At the r²SCAN with spin–orbit coupling level, CaIr2B2 (space group Fddd) (r2SCAN structure, axes a < b < c) shows a ρλ along the a axis at constant λ of 50.7 ×10⁻¹⁶ Ω m², a product of bulk resistivity and electron mean free path for current along b, with constant mean free path of 27.1 ×10⁻¹⁶ Ω m², a product of bulk resistivity and electron mean free path for current along c, with constant mean free path of 67.7 ×10⁻¹⁶ Ω m² and a ratio λ/⟨σ⟩ of mean free path to direction-averaged conductivity (constant λ) of 42.0 ×10⁻¹⁶ Ω m².
According to DFT-r2SCAN, hexagonal titanium rhenium silicide TiReSi (space group P$\bar{6}$2m, #189) (r2SCAN structure) has a ρλ along the a axis at constant λ of 60.2 ×10⁻¹⁶ Ω m², a product of bulk resistivity and electron mean free path for current along c, with constant mean free path of 19.8 ×10⁻¹⁶ Ω m² and a ratio λ/⟨σ⟩ of mean free path to direction-averaged conductivity (constant λ) of 35.8 ×10⁻¹⁶ Ω m².
At the r²SCAN with spin–orbit coupling level, rhombohedral La-Pd compound La$_{3}$Pd$_{4}$ (space group R$\bar{3}$, #148) (r2SCAN structure) shows a ρλ along the a axis at constant λ of 35.4 ×10⁻¹⁶ Ω m², a product of bulk resistivity and electron mean free path for current along c, with constant mean free path of 16.7 ×10⁻¹⁶ Ω m² and a ratio λ/⟨σ⟩ of mean free path to direction-averaged conductivity (constant λ) of 25.8 ×10⁻¹⁶ Ω m².
According to DFT-PBEsol, Zr3Al (space group Pm-3m) (remark: not checked against measurements) has a ρ₀ × λ, isotropic constant electron mean free path of 14.4 ×10⁻¹⁶ Ω m².
According to RPBE, Ta2AlC MAX phase (space group P63/mmc) (remark: not checked against measurements) has a ρλ along the a axis at constant λ of 10.2 ×10⁻¹⁶ Ω m², a product of bulk resistivity and electron mean free path for current along c, with constant mean free path of 43.0 ×10⁻¹⁶ Ω m² and a ρλ averaged over directions at constant λ of 13.7 ×10⁻¹⁶ Ω m².
According to TASK, orthorhombic rhodium silicide Rh$_{2}$Si (space group Pnma, #62) (remark: not checked against measurements) has a ρλ along the a axis at constant λ of 15.7 ×10⁻¹⁶ Ω m², a product of bulk resistivity and electron mean free path for current along b, with constant mean free path of 16.2 ×10⁻¹⁶ Ω m², a product of bulk resistivity and electron mean free path for current along c, with constant mean free path of 10.9 ×10⁻¹⁶ Ω m² and a ρλ averaged over directions at constant λ of 13.8 ×10⁻¹⁶ Ω m².
At the DFT-HSE06 level, Ta3AlC2 (space group P63/mmc) (r2SCAN structure) (remark: this method found a gap on its coarse mesh, which may be false) shows a ρλ along the a axis at constant λ of 80.4 ×10⁻¹⁶ Ω m², a product of bulk resistivity and electron mean free path for current along c, with constant mean free path of 105 ×10⁻¹⁶ Ω m² and a ratio λ/⟨σ⟩ of mean free path to direction-averaged conductivity (constant λ) of 87.3 ×10⁻¹⁶ Ω m².
At the DFT-PBEsol level, CsCl-type MgRh (space group Pm-3m) (r2SCAN structure) shows a ρ₀ × λ, isotropic constant electron mean free path of 7.65 ×10⁻¹⁶ Ω m².
According to LAK, hexagonal Rh-Pb compound RhPb (space group P6/mmm, #191) (r2SCAN structure) has a ρλ along the a axis at constant λ of 47.8 ×10⁻¹⁶ Ω m², a product of bulk resistivity and electron mean free path for current along c, with constant mean free path of 6.58 ×10⁻¹⁶ Ω m² and a ratio λ/⟨σ⟩ of mean free path to direction-averaged conductivity (constant λ) of 15.5 ×10⁻¹⁶ Ω m².
At the DFT-r2SCAN level, orthorhombic La-Ni-Al compound LaNi$_{2}$Al$_{3}$ (space group Cmcm, #63) (r2SCAN structure, axes c < b < a) shows a ρλ along the a axis at constant λ of 15.4 ×10⁻¹⁶ Ω m², a product of bulk resistivity and electron mean free path for current along b, with constant mean free path of 20.9 ×10⁻¹⁶ Ω m², a product of bulk resistivity and electron mean free path for current along c, with constant mean free path of 23.7 ×10⁻¹⁶ Ω m² and a ratio λ/⟨σ⟩ of mean free path to direction-averaged conductivity (constant λ) of 19.3 ×10⁻¹⁶ Ω m².
According to r²SCAN with spin–orbit coupling, orthorhombic La-Au-Al compound LaAuAl (space group Pnma, #62) (r2SCAN structure, axes b < c < a) has a ρλ along the a axis at constant λ of 20.1 ×10⁻¹⁶ Ω m², a product of bulk resistivity and electron mean free path for current along b, with constant mean free path of 19.0 ×10⁻¹⁶ Ω m², a product of bulk resistivity and electron mean free path for current along c, with constant mean free path of 24.6 ×10⁻¹⁶ Ω m² and a ratio λ/⟨σ⟩ of mean free path to direction-averaged conductivity (constant λ) of 21.0 ×10⁻¹⁶ Ω m².
At the DFT-PBEsol level, MoIr3 (space group P63/mmc) (r2SCAN structure) shows a ρλ along the a axis at constant λ of 9.58 ×10⁻¹⁶ Ω m², a product of bulk resistivity and electron mean free path for current along c, with constant mean free path of 8.46 ×10⁻¹⁶ Ω m² and a ratio λ/⟨σ⟩ of mean free path to direction-averaged conductivity (constant λ) of 9.17 ×10⁻¹⁶ Ω m².